First-principles data

Task: estimate the DFT-r2SCAN result for a Ga atom (bonded to 4 O; 3.87 Å from the defect) at interstitial H (charge +1; as a hydroxyl; nearest metals Ga at 2.5 Å, In at 2.6 Å, In at 2.8 Å, Zn at 2.8 Å and Ga at 2.8 Å) in amorphous form of InGaZnO4 (remark: not checked against measurements; a learned potential made the glass; without the cell's charged background, about 0.2 eV higher per unit of positive charge; with the core hole its sign may differ).
Answer: initial-state Ga 1s binding-energy shift (relative to its element's mean in the defect-free film) -0.18 eV and initial-state Ga 1s binding-energy shift (relative to the same atom without the defect) 0.18 eV

Q: What does B3LYP-D4/C-PCM with no outer waters give for aqueous [RuF2(H2O)4] (octahedral, singlet)?
A: The O-H bond length of the most positive H is 0.972 Å, the zero-point energy is 271.2 kJ/mol and the coordination number of Ru is 6.

Q: What does HSE06 on r2SCAN geometries give for an H atom (neighbours Zn at 1.91 Å (which has 3 O), In at 1.94 Å (5 O); nearest O at 2.63 and 2.66 Å) at an O vacancy holding one H (charge +1; as H on metal; the missing O was bonded to 3 In and 1 Zn; nearest metals Zn at 2.0 Å, In at 2.2 Å, In at 2.5 Å, In at 2.5 Å and In at 3.6 Å) in a-InGaZnO (In:Ga:Zn = 3:1:2) (remark: such values missed their lab check, which had only other elements; a learned potential made the glass)?
A: The quadrupole coupling C_Q of ²H is 0.042 MHz and the field-gradient asymmetry η is 0.13.

Q: What does PBEsol at r2SCAN's lattice give for a C-on-Al substitution next to an Al-site vacancy (C_Al–V_Al) in sapphire (alumina) (C3 geometry, q = -3)?
A: The mean distance from C to 3 O neighbours (for the defect's C) is 1.385 Å.

Task: estimate the DFT-r2SCAN result for monoclinic Hf0.5Zr0.5O2 of space group P21/c doped with Y (12.5% of cation sites) and Ge (6.25% of cation sites), compensated by vacancies on 3.12% of O sites (fully relaxed Hf13Zr13Y4Ge2O62 supercell, one special quasi-random structure) (remark: not checked against measurements).
Answer: mean optical permittivity 4.51

Q: What does r2SCAN+rVV10//rev-vdW-DF2 give for the (001) surface of Ni2Si (Pnma) (outer planes as cut: Ni/Ni/Si/Ni at depths of 0.0/0.7/1.3/1.7 Å, axes: 5.0 × 3.7 × 7.0 Å) (remark: not checked against measurements)?
A: The surface energy (at mid-range chemical potentials) is 2.93 J/m2.

Task: estimate the B3LYP-D4/C-PCM result for the second transition state in the aqueous oxidation of the Si-Si bond of Si(OH)3-SiH3 (a cluster model of silicon) by H2O2 with HF (3 further explicit waters, etchant at 1 mol/L, its parts already together, multistep oxidation; at this point: Si-O forms, Si-Si breaks, O-O breaks and 2 H transfers).
Answer: Si-Si distance (bond to the leaving group) 2.475 Å and magnitude of the imaginary frequency 478 cm-1

Q: What does RPBE//rev-vdW-DF2 give for the reaction cyclo[CH(SiH2)CHCHCHCH]* → cyclo[CH(SiH)CHCHCHCH]* + H* on Ni/Si-terminated NiSi(010) (axes b < a < c) (remark: not checked against measurements)?
A: The reaction energy (each species adsorbed separately) is -0.28 eV.

Task: estimate the PBE0-D3(BJ) result for gaseous As(nPr)3.
Answer: As-C distance (centre to ligand) 1.972 Å, intrinsic atomic orbital charge on the central As 0.51 e and Bader charge on the central As 0.85 e

Q: What does DFT-r2SCAN give for a Zr-on-Al substitution next to a H interstitial defect (Zr_Al–H_i) in AlN (aluminum nitride) (lowest-energy configuration for each charge state) (remark: not checked against measurements)?
A: The relaxation volume (charge -1, Fermi level at the valence band top) is 13.3 Å³, the relaxation volume (charge -1, Fermi level at the conduction band bottom) is 6.6 Å³, the slope of the formation energy with tensile biaxial strain in the (001) plane (charge -1, Fermi level at the valence band top) is -424 meV/%, the slope of the formation energy with tensile strain under uniaxial stress along [100] (charge -1, Fermi level at the valence band top, minimum over orientations) is -159 meV/% and the slope of the formation energy with tensile strain under uniaxial stress along [100] (charge -1, Fermi level at the valence band top, maximum over orientations) is -137 meV/%.

Q: What does r2SCAN+rVV10 give for the etch step (*N)2(*NH)Si(SH) + H2O(g) → (*N)2(*NH)Si(OH) + H2S(g) (H2O replacing SH) on (0001)-oriented β-Si3N4 covered by NH2 and NH species at respective areal densities of 6.0 and 6.0 per nm² (periodic slab with a lateral area of 1.50 nm²)?
A: The highest occupied level of the slab (after the step, with any gaseous product gone, relative to vacuum) is -4.48 eV, the lowest unoccupied level of the slab (after the step, with any gaseous product gone, relative to vacuum) is -0.58 eV and the change in the cell's outward dipole (after the step, with any gaseous product gone, from the surface before the step) is 0.05 e Å.

Q: What does RPBE//rev-vdW-DF2 give for the dissociation of adsorbed Ta(NH2)F3 to adsorbed TaF3 and NH2 on N-terminated ε-TaN(10-11) (remark: this method puts whole depositions too far uphill)?
A: The reaction energy (each species adsorbed separately) is -0.21 eV.